{"formula": "methylated amorphous SiO2 (a model of SiOCH), with 2.8 Si-CH3 and 1.4 OH per nm², carrying the product of O-H* + Ru(EtCp)(NC4H4) → O-Ru(EtCp)* + pyrrole", "case": "reaction Ru(EtCp)* + H2 → RuH* + EtCpH, supercell area of 1.45 nm²", "xc": "ωB97M-V//r2SCAN+rVV10", "remark": "not checked against measurements; from a constrained structure, not a true saddle; one patch of a glass that a learned potential made; the adsorbed and transition states count from slightly different forms of the surface; the reference surface relaxed to a lower form; the slab may have a lower form", "activation barrier (from the adsorbed state) [eV]": 1.32}
{"formula": "bare (111) face of copper", "case": "(1-ethyl-1,4-cyclohexadiene)(ethylbenzene)ruthenium adsorbed on a full inhibitor layer of butanethiol (bound by BuSH → C4H9S* + ½ H2; 6.1 per nm²), surface cell area 1.48 nm², p = 10 Pa", "xc": "transition-state theory on r2SCAN+rVV10", "remark": "not checked against measurements; with estimated vibrations", "log10 of the equilibrium fractional coverage by the intact molecule, ignoring reactions (250 °C)": -10.4}
{"formula": "TiN(111), with a full layer of O in the places of the next N, and H on one O in three", "case": "tricarbonyl(trimethylenemethane)ruthenium adsorbed on a full inhibitor layer of 3-hexyne (bound by hexyne + H* → C6H11*; 3.1 per nm²), less one molecule per cell,, 1.62 nm² cell", "xc": "transition-state theory on r2SCAN+rVV10", "remark": "not checked against measurements; with estimated vibrations", "log10 of the rate constant of molecular desorption in s⁻¹ (150 °C)": 12.5}
{"formula": "bare (0001) face of ruthenium", "case": "reaction C8H17S* → C8H17* + S* at a full inhibitor layer of 1-octanethiol (bound by OctSH → C8H17S* + ½ H2; 5.7 per nm²), supercell area of 1.57 nm²", "xc": "RPBE//r2SCAN+rVV10", "remark": "r2SCAN+rVV10 missed its lab check on layers' densities and losses; the products may lie far above their lowest places", "reaction energy (to the adsorbed products) [eV]": 0.68}
{"formula": "bare (111) face of platinum", "case": "reaction Hf(NMe2)4 → C8H23HfN4* + H* (by C-H scission; Hf(NMe2)4 = tetrakis(dimethylamido)hafnium) at a full inhibitor layer of butylphosphonic acid (bound by BuPO3H2 → PC4H10O3* + ½ H2; 4.8 per nm²), less one molecule per cell,, surface cell area 1.67 nm², p = 10 Pa", "xc": "transition-state theory on r2SCAN+rVV10", "remark": "not checked against measurements; the reference layer relaxed to a lower form; with estimated vibrations", "log10 of the prefactor of the reaction from the adsorbed state in s⁻¹ (250 °C)": 13.1, "log10 of the rate constant of the reaction from the adsorbed state in s⁻¹ (250 °C)": -4.7}
{"formula": "amorphous TiO2 with 4.1 OH per nm², carrying the product of O-H* + Mo(MeCp)(CO)2(NO) → O-Mo(CO)2(NO)* + MeCpH", "case": "H2 adsorbed, supercell area of 1.46 nm²", "xc": "r2SCAN+rVV10", "remark": "not checked against measurements; one patch of a glass that a learned potential made", "molecular adsorption energy (negative if bound) [eV]": -0.35}
{"formula": "OH-terminated amorphous HfO₂ (6.7 OH nm⁻²)", "case": "tris(acetylacetonato)ruthenium adsorbed, supercell area of 2.39 nm²", "xc": "optB88-vdW//r2SCAN+rVV10", "remark": "not checked against measurements; one patch of a glass that a learned potential made", "molecular adsorption energy (negative if bound) [eV]": -1.68}
{"formula": "bare cubic TaN(100), distorted", "case": "reaction Hf(NEtMe)4 → C12H31HfN4* + H* (by C-H scission, with the H going to the surface's N; Hf(NEtMe)4 = tetrakis(ethylmethylamido)hafnium), 1.54 nm² cell, gas at 10 Pa", "xc": "transition-state theory on optB88-vdW//r2SCAN+rVV10", "remark": "r2SCAN+rVV10 missed its lab check on sticking probabilities; a structure isn't fully relaxed; its electronic state is in doubt; the ideal slab's distortion is peculiar to this cell; with estimated vibrations", "log10 of the rate constant of the reaction from the adsorbed state in s⁻¹ (250 °C)": 3.5}
{"formula": "amorphous Al2O3 with 7.2 OH per nm²", "case": "reaction MoCl5 → MoCl4* + Cl* at a full inhibitor layer of benzoic acid (bound by PhCOOH + OH* → C7H5O2* + H2O; 4.5 per nm²), 1.11 nm² cell", "xc": "rev-vdW-DF2//r2SCAN+rVV10", "remark": "not checked against measurements; from a constrained structure, not a true saddle; one patch of a glass that a learned potential made; the slab has a lower form", "transition-state energy (relative to the separated reactants) [eV]": 4.49, "activation barrier (from the adsorbed state) [eV]": 4.97, "shift of the transition-state energy by the inhibitor (inhibited less uninhibited surface, each at its best site) [eV]": 5.90}
{"formula": "OH-terminated a-MoO₃ (4.1 OH/nm²) as a model for molybdenum native oxide", "case": "reaction Ru(tmm)(CO)3 → Ru(tmm)(CO)2* + CO (Ru(tmm)(CO)3 = tricarbonyl(trimethylenemethane)ruthenium) at a full inhibitor layer of acetic acid (bound by AcOH + OH* → C2H3O2* + H2O; 4.1 per nm²), surface cell area 1.46 nm², p = 10 Pa", "xc": "transition-state theory on optB88-vdW//r2SCAN+rVV10", "remark": "not checked against measurements; from a constrained structure, not a true saddle; one patch of a glass that a learned potential made; the reference layer relaxed to a lower form; with estimated vibrations", "log10 of the reaction probability per collision (250 °C)": -13.6}
{"formula": "bare C54 TiSi₂(001) surface", "case": "(2,4-dimethylpentadienyl)(ethylcyclopentadienyl)ruthenium adsorbed, supercell area of 1.57 nm²", "xc": "rev-vdW-DF2//r2SCAN+rVV10", "remark": "not checked against measurements; its electronic state is in doubt; the adsorbed molecule has a nearly broken bond; the slab has a lower form", "molecular adsorption energy (negative if bound) [eV]": -2.65}
{"formula": "amorphous WO3 with 4.1 OH per nm² (a model of tungsten's native oxide), carrying the product of O-H* + Ru(dmpd)2 → O-Ru(dmpd)* + Hdmpd", "case": "reaction Ru(dmpd)* + H2 → RuH* + Hdmpd, supercell area of 1.46 nm²", "xc": "HSE06-D3(BJ)//r2SCAN+rVV10", "remark": "not checked against measurements; a structure isn't fully relaxed; one patch of a glass that a learned potential made; the precursor's own reaction is doubtful", "reaction energy (from the separated reactants to the separated products) [eV]": 3.21, "desorption energy of the gaseous product [eV]": 3.61}
{"formula": "disordered RuO2 layer on Ru(0001), with 3.8 OH per nm² (a model of ruthenium's native oxide), carrying the product of MoCl5 → MoCl4* + Cl*", "case": "H2 adsorbed, 1.57 nm² cell", "xc": "r2SCAN+rVV10", "remark": "a structure isn't fully relaxed; one patch of a glass that a learned potential made; the precursor's own reaction is doubtful", "change in the cell's dipole moment on adsorption (positive if its positive end points outward) [e Å]": 0.01, "change in work function on adsorption [eV]": -0.01, "zero-point correction to the adsorption energy [eV]": 0.05, "harmonic entropy of adsorption (250 °C, 1 bar) [J/(mol K)]": -68}
{"formula": "OH-terminated amorphous InGaZnO₄ (6.9 OH nm⁻²)", "case": "reaction O-H* + MoF6 → O-MoF5* + HF (with that O pulled off the surface in the product's settled form), surface cell area 1.16 nm², p = 10 Pa", "xc": "transition-state theory on r2SCAN+rVV10", "remark": "this method missed its lab check on sticking probabilities; a lower, reacted state exists; includes a rearrangement of the surface; one patch of a glass that a learned potential made; other bonds change too; the slab has a lower form; with estimated vibrations", "Arrhenius activation energy of the reaction from the adsorbed state (250 °C) [eV]": 1.23, "log10 of the prefactor of the reaction from the adsorbed state in s⁻¹ (250 °C)": 13.4, "log10 of the rate constant of the reaction from the adsorbed state in s⁻¹ (250 °C)": 1.5}
{"formula": "bare W(110)", "case": "reaction C2H5S* → C2H4 + SH* at a full inhibitor layer of diethyl disulfide (bound by Et2S2 → 2 C2H5S*; 2.7 per nm²), 1.48 nm² cell", "xc": "transition-state theory on r2SCAN+rVV10", "remark": "this method missed its lab check on layers' densities and losses; the loss may only thin the layer; the product isn't quite the equation's; with estimated vibrations", "log10 of the net rate per site in s⁻¹, ignoring competing reactions (150 °C)": -12.8, "log10 of the net rate per site in s⁻¹, ignoring competing reactions (250 °C)": -7.9, "log10 of the net rate per site in s⁻¹, ignoring competing reactions (350 °C)": -4.6, "log10 of the net rate per site in s⁻¹, ignoring competing reactions (450 °C)": -2.2}
{"formula": "Si₀.₅Ge₀.₅(100):OH,H with OH on Si and H on Ge in each dimer, alternating sides along the row", "case": "bis(ethylcyclopentadienyl)ruthenium adsorbed on a full inhibitor layer of (dimethylamino)trimethylsilane (bound by SiMe3(NMe2) + H* → SiC3H9* + C2H7N; 3.3 per nm²), surface cell area 1.22 nm², p = 10 Pa", "xc": "transition-state theory on HSE06-D3(BJ)//r2SCAN+rVV10", "remark": "not checked against measurements; one random arrangement of the alloy; with estimated vibrations", "log10 of the equilibrium fractional coverage by the intact molecule, ignoring reactions (250 °C)": -9.6}
{"formula": "clean ruthenium (0001) versus OH-terminated amorphous HfO₂ (6.7 OH/nm²)", "case": "initial uptake of tris(acetylacetonato)ruthenium with no inhibitor, precursor pressure of 10 Pa", "xc": "transition-state theory on r2SCAN+rVV10 (no better than guessing on published processes)", "remark": "this method missed its lab check on sticking probabilities; first steps on ideal surfaces, not a film's selectivity; one patch of a glass that a learned potential made; this approach missed its lab check on selectivity; uptake on Ru(0001) may be too high", "log10 of the uptake rate on Ru(0001) over that on HfO2 (250 °C)": 6.6, "log10 of the uptake rate on Ru(0001) over that on HfO2 (350 °C)": 6.8}
{"formula": "amorphous Si₃N₄, surface groups: 4.3 NH₂/nm² + 4.3 NH/nm²", "case": "reaction C4H7O2* + H2O → nPrCOOH + OH* at a full inhibitor layer of butanoic acid (bound by nPrCOOH + NH2* → C4H7O2* + NH3; 4.3 per nm²), surface cell area 1.16 nm², p = 10 Pa", "xc": "transition-state theory on r2SCAN+rVV10", "remark": "this method missed its lab check on layers' densities and losses; a higher saddle may lie on the way; a lower path may exist; an unconfirmed saddle; its edge-sharing tetrahedra may be unusually reactive; one patch of a glass that a learned potential made; the slab has a lower form; with estimated vibrations", "Arrhenius activation energy of the reaction from the adsorbed state (250 °C) [eV]": 0.99, "log10 of the prefactor of the reaction from the adsorbed state in s⁻¹ (250 °C)": 14.7, "log10 of the rate constant of the reaction from the adsorbed state in s⁻¹ (250 °C)": 5.2, "log10 of the reverse rate constant in s⁻¹ (250 °C)": 7.1, "log10 of the reaction probability per collision (250 °C)": -5.1}
{"formula": "OH-terminated amorphous Ta₂O₅ (4.7 OH nm⁻²)", "case": "reaction MoCl5 → MoCl4* + Cl* at a full inhibitor layer of ethanol (bound by EtOH + OH* → C2H5O* + H2O; 4.7 per nm²), surface cell area 1.27 nm², p = 10 Pa", "xc": "transition-state theory on r2SCAN+rVV10", "remark": "not checked against measurements; an unconfirmed saddle; one patch of a glass that a learned potential made; the slab has a lower form; with estimated vibrations", "log10 of the prefactor of the reaction from the adsorbed state in s⁻¹ (400 °C)": 12.4}
{"formula": "bare (0001) face of cobalt", "case": "reaction [C6H5N]H* + CoCp(CO)2 → [C6H5N]Co(CO)2* + CpH (CoCp(CO)2 = dicarbonyl(cyclopentadienyl)cobalt) at a full inhibitor layer of aniline (bound by aniline → C6H6N* + ½ H2; 2.0 per nm²), supercell area of 1.47 nm²", "xc": "rev-vdW-DF2//r2SCAN+rVV10", "remark": "not checked against measurements", "transition-state energy (relative to the separated reactants) [eV]": 0.89, "activation barrier (from the adsorbed state) [eV]": 1.60, "reaction energy (from the separated reactants to the adsorbed products) [eV]": 0.41, "reaction energy (from the separated reactants to the separated products) [eV]": -0.37}
{"formula": "Si(110), with one H on each top Si atom", "case": "Mo(CO)6 adsorbed, 1.25 nm² cell", "xc": "transition-state theory on optB88-vdW//r2SCAN+rVV10", "remark": "not checked against measurements", "log10 of the rate constant of molecular desorption in s⁻¹ (150 °C)": 12.4}